Computed values

At the r2SCAN level, an In atom (neighbours O at 2.02, 2.11, 2.14 and 2.23 Å; nearest metal Ga at 2.95 Å; 2.4 Å from the defect) at an O vacancy (charge +2; the missing O was bonded to 2 In and 1 Ga; nearest metals Ga at 2.0 Å, In at 2.4 Å, In at 2.4 Å, Zn at 3.1 Å and Ga at 3.3 Å) in amorphous indium gallium zinc oxide with an atomic ratio of In:Ga:Zn = 2:1:2 (remark: such values missed their lab check, which had only other elements; a learned potential made the glass) shows a C_Q(¹¹⁵In) of -307 MHz and a η (EFG) of 0.44.